First-principles data

When the Cl$_\text{S}$ defect (site 4 of 7) in Hf$_{3}$TaS$_{7}$Se (P3m1) (1/28 substitution) is calculated with BEEF-vdW (remark: doubtful: the average over energy may be far from the value at the Fermi level itself, and can even change the other way), the DOS within ~0.4 eV of E$_{F}$ is 0.171 states/eV per atom.
We ran r²SCAN on HfTiCr6C4N4 (P-1) and found that its DOS within ~0.4 eV of E$_{F}$ is 0.490 states/eV per atom and its mixing energy relative to HfCr$_{3}$C$_{2}$N$_{2}$ and TiCr$_{3}$C$_{2}$N$_{2}$ in the C2/m structure is 6.401 meV atom⁻¹.
We ran r²SCAN on the V$_\text{Pd}^{0}$ defect (site 3 of 4) in HfPd$_{9}$Sn$_{2}$ (P4/mmm) (24 atoms per supercell) and found that its DOS within ~0.4 eV of E$_{F}$ is 0.254 states/eV per atom.
We ran optB88-vdW on Sr$_{2}$Ca$_{2}$La$_{4}$In$_{7}$Sn (Cm) (middle impurity pair) and found that its DOS within ~0.4 eV of E$_{F}$ is 0.710 states/eV per atom.
When the Ba$_\text{Sr}$ defect in SrPd$_{4}$Si (Pmma) (1/4 substitution) is calculated with PBEsol+SOC, the DOS within ~0.4 eV of E$_{F}$ is 0.341 states/eV per atom.
When the B$_\text{i}^{0}$ defect in TaW$_{7}$ (R$\bar{3}$m) (32 atoms per supercell) is calculated with r²SCAN, the DOS within ~0.4 eV of E$_{F}$ is 0.388 states/eV per atom.
When the Ag$_\text{Pt}$ defect (site 3 of 5) in Mg$_{3}$Pt$_{12}$Bi (P4/mmm) (1/24 substitution) is calculated with HSE06, the DOS within ~0.4 eV of E$_{F}$ is 0.483 states/eV per atom.
We ran GGA-PBEsol on Sn$_{2}$Mo$_{2}$S$_{7}$Te (Cm) and found that its DOS within ~0.4 eV of E$_{F}$ is 0.410 states/eV per atom.
We ran HSE06 on the Be$_\text{Si}$ defect in Hf$_{3}$Si$_{2}$ (P4/mbm) (1/12 substitution) and found that its DOS within ~0.4 eV of E$_{F}$ is 0.535 states/eV per atom.
We ran SG4 on the V$_\text{O}^{0}$ defect (next to 1 Mg, 2 Rh and 1 Zn) in MgRh$_{3}$Zn$_{2}$O$_{8}$ (R$\bar{3}$m) (28 atoms per supercell) and found that its DOS within ~0.4 eV of E$_{F}$ is 0.541 states/eV per atom.
We ran HISS on the Ti$_\text{V}$ defect in L12 VRh$_{3}$ (1/8 substitution) and found that its DOS within ~0.4 eV of E$_{F}$ is 0.372 states/eV per atom.
We ran GGA-PBEsol on 4H-BaRuO$_{3}$ (P6$_{3}$/mmc) and found that its DOS within ~0.4 eV of E$_{F}$ is 0.603 states/eV per atom.